First-principles data

B1 zinc(II) sulfide by r2SCAN meta-GGA => modulus of elasticity in shear 54 GPa, Young's modulus (Y) 138 GPa [experiment: ZnS (phase not stated): Young's modulus 74.5 GPa; ZnS (sphalerite, F-43m): shear modulus 32.3 GPa (isotropic polycrystalline average)]
tetragonal HfNi2Si2 [#139] by DFT (PBEsol) => modulus of elasticity in shear 84 GPa, Young's modulus (Y) 219 GPa
rhombohedral C3Ta2TiV2 [#166] by r2SCAN meta-GGA => modulus of elasticity in shear 146 GPa, Young's modulus (Y) 367 GPa
tetragonal BiCo2Sc5 [#123] by r2SCAN meta-GGA => modulus of elasticity in shear 44 GPa, Young's modulus (Y) 110 GPa
Tl3Sr2YO8 [P21/m] by r2SCAN meta-GGA => modulus of elasticity in shear 51 GPa, Young's modulus (Y) 133 GPa
V3CrB2 [Amm2] by r2SCAN meta-GGA => modulus of elasticity in shear 168 GPa, Young's modulus (Y) 402 GPa
Mn2FeB2 [I-4m2] by r2SCAN meta-GGA => modulus of elasticity in shear 153 GPa, Young's modulus (Y) 372 GPa
hexagonal AlO2Sc3 [#194] by DFT (PBEsol) => modulus of elasticity in shear 85 GPa, Young's modulus (Y) 210 GPa
tetragonal MnNTa [#129] by r2SCAN meta-GGA => modulus of elasticity in shear 108 GPa, Young's modulus (Y) 275 GPa
ScTi3V4W4B8C4 [Pmm2] by r2SCAN meta-GGA => modulus of elasticity in shear 200 GPa, Young's modulus (Y) 487 GPa
tetragonal Al5Mg6Na5S20Zn4 [#82] by r2SCAN meta-GGA => modulus of elasticity in shear 19 GPa, Young's modulus (Y) 51 GPa
rocksalt protactinium mononitride by r2SCAN meta-GGA => modulus of elasticity in shear 101 GPa, Young's modulus (Y) 265 GPa
hexagonal B5BeZr3 [#189] by r2SCAN meta-GGA => modulus of elasticity in shear 218 GPa, Young's modulus (Y) 491 GPa
hexagonal Ge4Rh6Y [#187] by r2SCAN meta-GGA => modulus of elasticity in shear 83 GPa, Young's modulus (Y) 218 GPa
cubic Fe5MnRh2 [#224] by r2SCAN meta-GGA => modulus of elasticity in shear 61 GPa, Young's modulus (Y) 161 GPa
MgInF3 [Pm-3m] by r2SCAN+rVV10 => modulus of elasticity in shear 41 GPa, Young's modulus (Y) 104 GPa
GdN [Fm-3m] by r2SCAN+rVV10 => modulus of elasticity in shear 116 GPa, Young's modulus (Y) 282 GPa
Nb2Ru2Ir [I4/mmm] by r2SCAN meta-GGA => modulus of elasticity in shear 83 GPa, Young's modulus (Y) 225 GPa
cubic InLu3O [#221] by r2SCAN meta-GGA => modulus of elasticity in shear 47 GPa, Young's modulus (Y) 121 GPa
hexagonal AlC5Hf4Ta2 [#189] by r2SCAN meta-GGA => modulus of elasticity in shear 177 GPa, Young's modulus (Y) 421 GPa
rhombohedral ReW9 [#166] by r2SCAN meta-GGA => modulus of elasticity in shear 164 GPa, Young's modulus (Y) 420 GPa
monoclinic Nb6TaW3 [#11] by r2SCAN meta-GGA => modulus of elasticity in shear 51 GPa, Young's modulus (Y) 141 GPa
orthorhombic K2La2O6Zr [#63] by r2SCAN meta-GGA => modulus of elasticity in shear 25 GPa, Young's modulus (Y) 65 GPa
hexagonal B3CoTa2 [#191] by r2SCAN meta-GGA => modulus of elasticity in shear 186 GPa, Young's modulus (Y) 463 GPa
tetragonal AlHf6Ru4Y [#123] by r2SCAN meta-GGA => modulus of elasticity in shear 72 GPa, Young's modulus (Y) 183 GPa
Hf2SnO6 [P42/mnm] by r2SCAN meta-GGA => modulus of elasticity in shear 104 GPa, Young's modulus (Y) 270 GPa
orthorhombic SiTi3 [#62] by r2SCAN meta-GGA => modulus of elasticity in shear 64 GPa, Young's modulus (Y) 164 GPa
hexagonal CdF2SiSr2 [#194] by r2SCAN meta-GGA => modulus of elasticity in shear 34 GPa, Young's modulus (Y) 85 GPa
Zn2SnO4 [P4122] by r2SCAN meta-GGA => modulus of elasticity in shear 65 GPa, Young's modulus (Y) 172 GPa
rhombohedral CaHf3N4 [#166] by r2SCAN meta-GGA => modulus of elasticity in shear 161 GPa, Young's modulus (Y) 390 GPa
tetragonal AuInTa6 [#123] by r2SCAN meta-GGA => modulus of elasticity in shear 67 GPa, Young's modulus (Y) 179 GPa
Sc6Mg2O [Fm-3m] by DFT (PBEsol) => modulus of elasticity in shear 43 GPa, Young's modulus (Y) 107 GPa